Computed values

r2SCAN meta-GGA gives a Zn atom (bonded to 4 O; 3.77 Å from the defect) at interstitial H (charge -1; as H on metal; nearest metals Ga at 1.7 Å, Zn at 1.9 Å, Ga at 2.4 Å, Ga at 2.6 Å and Ga at 3.2 Å) in amorphous InGaZnO4 cooled from the melt at 3 K/ps (remark: such values missed their lab check; a learned potential made the glass; usually not the lowest form at this charge) a quadrupole coupling C_Q of ⁶⁷Zn of 15.2 MHz and a field-gradient asymmetry η of 0.89.

r2SCAN meta-GGA predicts that a Cl dopant on an O site in α-tellurium(IV) oxide (space group P4_12_12, #92) has a distance from the Cl atom to its nearest neighbour, Te (charge +1) of 2.49 Å, a displacement of the Cl atom from the lattice site (charge +1) of 0.26 Å, a distance from the Cl atom to its nearest neighbour, Te (charge -1) of 2.55 Å and a displacement of the Cl atom from the lattice site (charge -1) of 0.31 Å.

ωB97X-D3(BJ) predicts that gaseous GeH3(NMe2) (name: (dimethylamino)germane) has a zero-point energy of 2.887 eV.

r2SCAN+rVV10 gives a C atom (in C5H8O2; bonded to 2 C and O) of reacted acetylacetone (enol) (turned into C6H11O2 (with CH3 from the slab, on Si)) on (101)-oriented α-cristobalite SiO2 with surface concentrations of 2.4 × 10¹⁴ OSi(CH3)3/cm² and 2.4 × 10¹⁴ OH/cm² (surface concentration Γ = 0.61 nm⁻²) (remark: one of several forms of this termination; other products may be lower) a shortest bond length C-C of 1.34 Å, a longest bond length C-C of 1.49 Å, a bond length C-O of 1.36 Å and a height above the adsorbate-free surface's top heavy atom of -1.4 Å.

rev-vdW-DF2 gives the reaction SiH2CH2CHCH2* → CH2CHCH2* + SiH2* on Si-terminated IrSi(011) (axes b < a < c) (remark: not checked against measurements) a reaction energy (each species adsorbed separately) of -0.08 eV.

r2SCAN+rVV10 predicts that hexagonal 4H-CaGeO3 (P31c phase, no external stress) (remark: not checked against measurements; the 4H hexagonal cell's phonons weren't tested) has a mean bond length of Ca of 2.399 Å, an effective coordination number of Ca of 6.4, a mean bond length of Ge of 1.902 Å and an effective coordination number of Ge of 6.

r2SCAN meta-GGA gives Zr-doped InGaZnO4 (R3m, 25% of Ga sites substituted, 3.1×10²¹ cm⁻³) (Ga/Zn layer-ordered crystal, periodic neutral dopants, pristine r2SCAN cell, no SOC) (remark: the same calculation in HSE06 missed its lab check) an optical effective mass along c (undoped host with as many electrons in rigid bands) of 1.01 m_e and an optical effective mass perpendicular to c (undoped host with as many electrons in rigid bands) of 0.561 m_e.

transition-state theory on ωB97M(2)//PBE0-D3(BJ) gives the gas-phase reaction ReO3Et → ReO3H + C2H4 (remark: not checked against measurements) a log10 of the high-pressure rate constant in s⁻¹ (200 °C) of -15.5, a log10 of the high-pressure rate constant in s⁻¹ (300 °C) of -10.6 and a log10 of the high-pressure rate constant in s⁻¹ (400 °C) of -7.1.

RPBE//rev-vdW-DF2 gives the surface step NH3* + Cl* ⟶ NH2* + HCl* on CoSi2(111) terminated by Si (remark: not checked against measurements) a reaction energy (each species adsorbed separately) of 0.60 eV.

r2SCAN meta-GGA predicts that Zr diffusion by exchange with a vacancy in TiAl3 (titanium trialuminide) (space group I4/mmm, #139) (Al-site substitutional–vacancy pair, vacancy also on the Al site) (remark: this method missed its lab check; an upper bound) has an activation energy of diffusion at a fixed vacancy concentration of 1.08 eV.

HSE06 hybrid DFT gives Hf in an interstitial position in Si (elemental silicon) (charge 0, spin 1, about C3v symmetry, nucleus: Si with 4 Si at 2.33 to 2.48 Å and 1 Hf at 2.82 Å, 2.82 Å from the atom with the most spin, mean of 3 alike) (remark: the ground state is unsure; sensitive to the k-mesh) a net spin on the atom (in its Voronoi cell) of 0.072 electrons, a net p spin on the atom (in its PAW sphere) of 0.012 electrons and a net d spin on the atom (in its PAW sphere) of 0.003 electrons.

HSE06 hybrid DFT predicts that Nb/N co-substituted polar orthorhombic HfO2, Nb at 3.12% of the cation sublattice and N at 1.56% of the anion sublattice (no applied stress, random alloy modelled by one Hf31NbO63N SQS, single-domain, axis convention: 1 the longest axis, 3 parallel to P on the fluorite-referenced branch) (remark: not checked against measurements) has an elastic constant C44 of 99 GPa, an elastic constant C55 of 91 GPa and an elastic constant C66 of 134 GPa.

r2SCAN+rVV10 gives H2O adsorbed on a freestanding MoS2 monolayer with one S vacancy per 16 top-layer S sites (adsorbed as the whole molecule, 0.72 per square nanometre) a shortest nonbonded distance from adsorbate H to surface S of 2.84 Å and a largest change in O-H bond length on adsorption of 0.003 Å.

detailed balance with unit sticking on rev-vdW-DF2 predicts that H2O* on Al-terminated θ-CuAl2(001) (remark: this method missed its lab check on binding energies) has a log10 of the desorption rate constant in s⁻¹ (200 °C) of 9.8, a log10 of the desorption rate constant in s⁻¹ (300 °C) of 10.7 and a log10 of the desorption rate constant in s⁻¹ (400 °C) of 11.4.

r2SCAN meta-GGA gives a B dopant on a Mg site in MgO (magnesium monoxide) (energetically preferred configuration in each charge state) (remark: not checked against measurements) a transition level above valence band (0/-1) of 5.44 eV, a pressure coefficient of the transition level's height above the valence band (0/-1) of 51 meV/GPa and a pressure coefficient of the transition level's depth below the conduction band (0/-1) of 10 meV/GPa.

r2SCAN meta-GGA gives an In atom (bonded to 5 O and 1 H; to 6 O without the defect; 2.01 Å from the defect) at interstitial H (charge -1; as H on metal; nearest metals In at 2.0 Å, In at 2.0 Å, In at 2.3 Å, Zn at 3.0 Å and Zn at 3.0 Å) in a-In–Ga–Zn–O with cation ratio In:Ga:Zn = 4:2:3 (remark: not checked against measurements; a learned potential made the glass; usually not the lowest form at this charge; includes a lasting rearrangement of the glass; without the cell's charged background, about 0.2 eV higher per unit of positive charge; with the core hole its sign may differ) an initial-state In 1s binding-energy shift (relative to its element's mean in the defect-free film) of 0.23 eV and an initial-state In 1s binding-energy shift (relative to the same atom without the defect) of 0.31 eV.

r2SCAN meta-GGA predicts that an In atom (bonded to 6 O; 3.88 Å from the defect) at an O vacancy holding one H (charge +1; as H on metal; the missing O was bonded to 1 Ga and 3 Zn; nearest metals Ga at 1.7 Å, Zn at 2.1 Å, Zn at 2.1 Å, Zn at 2.3 Å and Ga at 3.0 Å) in a-In–Ga–Zn–O with cation ratio In:Ga:Zn = 1:3:2 (remark: not checked against measurements; a learned potential made the glass; without the cell's charged background, about 0.2 eV higher per unit of positive charge; with the core hole its sign may differ) has an initial-state In 1s binding-energy shift (relative to its element's mean in the defect-free film) of -0.13 eV and an initial-state In 1s binding-energy shift (relative to the same atom without the defect) of 0.18 eV.

DFT (PBEsol) predicts that F substituting for O in an orthorhombic Hf0.5Zr0.5O2 capacitor with W(001) electrodes (2.1 Å from the outermost electrode layer at interface 1, site with 2 Hf + 1 W nearest neighbours, areal density 7.5×10¹³ cm⁻²) (remark: one site in one model; not checked against measurements) has a formation energy at the electrode's Fermi level (against F2 molecules and O2 molecules) of 0.64 eV.

DFT (PBEsol) gives the (30-31) surface of Ru (space group P63/mmc) (unreconstructed, terrace ending in a close pair of planes, vicinal to (10-10), lowest-energy edge termination in PBEsol, whose least coordinated atom is Ru with 8 neighbours) (remark: not checked against measurements) a surface energy of 3.47 J/m2.

scalar-relativistic r2SCAN predicts that an isolated pair of neutral La and Os atoms (lowest electronic state found, relative to the separate atoms) (remark: not checked against measurements) has an interaction energy (0.9 Å apart) of 511.1 eV and an interaction energy (1 Å apart) of 313.4 eV.

r2SCAN+rVV10 predicts that La in place of Hf paired with a vacancy of O at the 180° domain wall on (010) in polar orthorhombic (Pca21) HfO2 (with the tetragonal pattern reversed and the polar layers in register, which is locally Pbca, charge +1, defect at (0, 0, 0) and (-0.25, -0.25, 0.25) of the non-polar parent's cell, 3-fold O site, one defect per 53 Å² of wall) (remark: not checked against measurements; uncorrected for its images' field, which can attract the wall) has a binding energy to the wall (positive if they attract) of 0.006 eV and a size of its energy difference between the two domains of 0.000 eV.

ωB97M-V/SMD//B3LYP-D4 predicts that the rupture of the Si–N linkage upon H2PO4⁻ attack on Si(NHSiH3)3–NH2 (a molecular model of silicon nitride) in aqueous media (3 extra explicit H2O, [etchant] = 1 M, associative pathway) (remark: this method missed its lab check; the change with temperature is unreliable; ωB97M-V's Si-N barriers are far below those from measured etch rates) has a Gibbs energy barrier at 80 °C (largest rise from the reactants or any minimum reached first) of 48.4 kJ/mol, a log10 of the Eyring rate per bond in s⁻¹ (80 °C, 1 mol/L of etchant) of 5.7, a Gibbs energy barrier at 160 °C (largest rise from the reactants or any minimum reached first) of 65.3 kJ/mol and a log10 of the Eyring rate per bond in s⁻¹ (160 °C, 1 mol/L of etchant) of 5.1.

ωB97X-V predicts that the gas-phase TS for WCl5 + SiH3NHSiH3 → W(N(SiH3)2)Cl4 + HCl (doublet path; second reactant: a molecular model of an imide bridge; surface modeled: silicon nitride) has a W-Cl distance (breaking bond) of 2.71 Å, a W-Cl Mayer bond order (breaking bond) of 0.45, a H-N distance (breaking bond) of 1.47 Å, a H-N Mayer bond order (breaking bond) of 0.23, a W-N distance (forming bond) of 2.03 Å and a W-N Mayer bond order (forming bond) of 0.85.

RPBE//rev-vdW-DF2 gives the dissociation of adsorbed SiH2F2 into adsorbed SiH2F and adsorbed F on the Ru/Si-terminated (110) surface of CsCl-type RuSi (remark: not checked against measurements) a reaction energy (each species adsorbed separately) of 0.67 eV.